We ran r²SCAN+rVV10 with HSE06 band edges on the MgO (100) (Fm$\bar{3}$m)/KHoS$_2$ (0001) (R$\bar{3}$m) heterojunction, coincidence cell 2 (remark: 4f levels left out) and found that its valence offset (film less substrate) is -3.79 eV and its conduction offset (film less substrate) is -0.277 eV.
We ran r²SCAN+rVV10 with HSE06 band edges on the WSe$_2$ (0001) (P6$_3$/mmc)/CaO$_2$ (001) (I4/mmm) heterojunction and found that its valence offset (film less substrate) is 1.65 eV and its conduction offset (film less substrate) is -2.04 eV.
When the NaF (100) (Fm$\bar{3}$m)/SiC$_2$N$_4$ (100) (Pn$\bar{3}$m) heterojunction, coincidence cell 2 is calculated with r²SCAN+rVV10 with HSE06 band edges, the valence offset (film less substrate) is 0.977 eV and the conduction offset (film less substrate) is 4.25 eV.
When the Si$_3$N$_4$ (10$\bar{1}$0) (P6$_3$/m)/BaO (100) (Fm$\bar{3}$m) heterojunction is calculated with r²SCAN+rVV10 with HSE06 band edges, the valence offset (film less substrate) is 0.476 eV and the conduction offset (film less substrate) is 3.04 eV.
When P4/nmm NdOCl(001) on P4/nmm PrOCl(001) is calculated with r²SCAN+rVV10 with HSE06 band edges (remark: 4f levels left out), the valence offset (film less substrate) is -0.0445 eV and the conduction offset (film less substrate) is 0.00249 eV.
When Pnnm CaCl2(010) on P63/mmc MoS2(0001), fit 2 is calculated with r²SCAN+rVV10 with HSE06 band edges, the valence offset (film less substrate) is -3.05 eV and the conduction offset (film less substrate) is 2.55 eV.
When the SrO (100) (Fm$\bar{3}$m)/AlNbO$_4$ (001) (C2/m) heterojunction is calculated with r²SCAN+rVV10 with HSE06 band edges, the valence offset (film less substrate) is 1.97 eV and the conduction offset (film less substrate) is 1.63 eV.
When the NaCl (110) (Fm$\bar{3}$m)/SrTa$_2$O$_6$ (001) (Pnma) heterojunction, coincidence cell 3 is calculated with r²SCAN+rVV10 with HSE06 band edges, the valence offset (film less substrate) is -0.605 eV and the conduction offset (film less substrate) is 1.28 eV.
We ran r²SCAN+rVV10 with HSE06 band edges on Fm-3m NaF(100) on P63mc BeO(11-20) and found that its valence offset (film less substrate) is -2.93 eV and its conduction offset (film less substrate) is -3.68 eV.
When the CdS (10$\bar{1}$0) (P6$_3$mc)/SnSe (010) (Cmcm) heterojunction is calculated with r²SCAN+rVV10 with HSE06 band edges, the valence offset (film less substrate) is -1.64 eV and the conduction offset (film less substrate) is 0.0666 eV.
We ran r²SCAN+rVV10 with HSE06 band edges on Imma Zn2SnO4(011) [spinel (111)] on Fd-3m ZnGa2O4(111), fit 2 and found that its valence offset (film less substrate) is -0.564 eV and its conduction offset (film less substrate) is -2.17 eV.
When Cmc21 Si2N2O(110) on R-3c Al2O3(01-12) is calculated with r²SCAN+rVV10 with HSE06 band edges, the valence offset (film less substrate) is 1.37 eV and the conduction offset (film less substrate) is -0.180 eV.
We ran r²SCAN+rVV10 with HSE06 band edges on C2/c YNbO4(010) on C2/c LuNbO4(010) and found that its valence offset (film less substrate) is 0.0608 eV and its conduction offset (film less substrate) is 0.0413 eV.
When the AlGaN$_2$ (010) (Pmc2$_1$) [wurtzite (10-10)]/InGaN$_2$ (100) (Pmc2$_1$) [wurtzite (11-20)] heterojunction, coincidence cell 2 is calculated with r²SCAN+rVV10 with HSE06 band edges, the valence offset (film less substrate) is -0.791 eV and the conduction offset (film less substrate) is 2.00 eV.
When the KF (100) (Fm$\bar{3}$m)/SrCN$_2$ (01$\bar{1}$2) (R$\bar{3}$m) heterojunction is calculated with r²SCAN+rVV10 with HSE06 band edges, the valence offset (film less substrate) is -3.96 eV and the conduction offset (film less substrate) is 0.0287 eV.
When P42/mnm ZnF2(100) on P4/nmm LaOBr(001) is calculated with r²SCAN+rVV10 with HSE06 band edges, the valence offset (film less substrate) is -2.45 eV and the conduction offset (film less substrate) is -1.33 eV.